Computed values

At the r2SCAN meta-GGA level, TmN [Fm-3m] (remark: without LO-TO splitting) shows an ω_max(Γ) of 205 cm⁻¹.

At the r2SCAN + spin-orbit coupling level, paraelectric SbSI [Pnma] shows a σ/τ at zero doping and T = 900 K of 0.00053 ×10¹⁸ per Ω m s.

According to r2SCAN + spin-orbit coupling, HfCu2P2 [#164] (remark: The undoped crystal's own electrons and holes change the coefficient by 10 μV/K or more up to 10²¹ per cm³ at 300 K, up to 10²¹ at 600 K and up to 10²¹ at 900 K, and the second set's often at heavier doping and lower temperature too. Those values, of which some even have their sign reversed, hang on the overlap, and on giving electrons and holes the same relaxation time. r2SCAN can close a real gap) has an intrinsic Seebeck coefficient along the a axis at 300 K of 1 μV K⁻¹, an intrinsic Seebeck coefficient along the a axis at 600 K of 3 μV K⁻¹, an intrinsic Seebeck coefficient along the a axis at 900 K of 6 μV K⁻¹, a thermoelectric power of the undoped crystal parallel to the c axis at 300 K of -9 μV K⁻¹, a thermoelectric power of the undoped crystal parallel to the c axis at 600 K of -15 μV K⁻¹ and a thermoelectric power of the undoped crystal parallel to the c axis at 900 K of -18 μV K⁻¹.

According to r2SCAN meta-GGA, tantalum(IV) oxide [#88] has a highest phonon frequency ω_max of 779 cm⁻¹, a first moment of the normalized phonon density of states of 359 cm⁻¹, a Debye temperature from the mean phonon frequency of 689 K, a widest phononic band gap of 82 cm⁻¹, an energy of zero-point lattice vibrations of 66.8 meV atom⁻¹ and a cV(298 K) of 0.268 J/g·K.

At the r2SCAN meta-GGA level, Sr2GaNbO6 [#12] shows a vibrational contribution to the free energy at 50 K of 59 meV atom⁻¹, a vibrational contribution to the free energy at 100 K of 58 meV atom⁻¹, a vibrational contribution to the free energy at 200 K of 47 meV atom⁻¹, a vibrational contribution to the free energy at 298 K of 28 meV atom⁻¹, a vibrational contribution to the free energy at 600 K of -67 meV atom⁻¹ and a vibrational contribution to the free energy at 1000 K of -249 meV atom⁻¹.

At the r2SCAN+U and HSE06 level, FeSc(AsO4)2 [#119] shows an elastic stiffness constant C11 of 262 GPa, an elastic stiffness constant C12 of 70.9 GPa, an elastic stiffness constant C13 of 129 GPa, an elastic stiffness constant C33 of 366 GPa, an elastic stiffness constant C44 of 79.3 GPa and an elastic stiffness constant C66 of 40.3 GPa.

At the r2SCAN + spin-orbit coupling level, electrons in CaPdTe [#194] (remark: The undoped crystal's own electrons and holes change the coefficient by 10 μV/K or more up to 10¹⁸ per cm³ at 300 K, up to 10¹⁹ at 600 K and up to 10²⁰ at 900 K, and the second set's often at heavier doping and lower temperature too. Those values, of which some even have their sign reversed, hang on the gap, and on giving electrons and holes the same relaxation time. r2SCAN usually makes a gap too narrow. HSE06 gives these bands a gap of 0.14 eV) shows a Seebeck coefficient at 900 K and a carrier concentration of 1e+18 cm⁻³ of 48 μV K⁻¹, a Seebeck coefficient at 900 K and a carrier concentration of 1e+19 cm⁻³ of 17 μV K⁻¹, a Seebeck coefficient at 900 K and a carrier concentration of 1e+20 cm⁻³ of -206 μV K⁻¹ and a Seebeck coefficient at 900 K and a carrier concentration of 1e+21 cm⁻³ of -208 μV K⁻¹.

According to r2SCAN meta-GGA, TiV3Ga2C2 [#156] has a median phonon energy weighted by contribution to the resistivity at 77 K of 18 meV.

At the r2SCAN+rVV10 level, barium hydride iodide [#129] shows a Ba c-axis RMS displacement at 298 K of 0.128 Å, an rms displacement of Ba perpendicular to c at 298 K of 0.103 Å, a H c-axis RMS displacement at 298 K of 0.174 Å, an rms displacement of H perpendicular to c at 298 K of 0.172 Å, an I c-axis RMS displacement at 298 K of 0.129 Å and an rms displacement of I perpendicular to c at 298 K of 0.121 Å.

According to r2SCAN+U, ScWO4 [#65] has a pressure derivative of the highest mode frequency of 5.0 cm-1/GPa, a Grüneisen parameter γi of the highest-wavenumber mode of 1.27, a minimum mode Grüneisen parameter for frequencies at or above 50 cm-1 of -5.7 and a bulk modulus of 214 GPa.

According to HSE06 hybrid DFT, Cu2MgF6 [#58] has an electronic contribution to the dielectric constant of 2.21, a refractive index (RI) of 1.49, a refractive index anisotropy (Δn) of 0.062, a R (below Eg) of 0.038 and an αel of 7.33 Å³ per formula unit.

According to r2SCAN+rVV10, La4N2Te3 [#62] (temperature: 600 K) has a cubic force at classical thermal amplitudes (% of harmonic) of 21, a percent of heat-carrying phonon scattering due to four-phonon processes of 8 and an off-diagonal contribution to lattice thermal conductivity in percent of 30.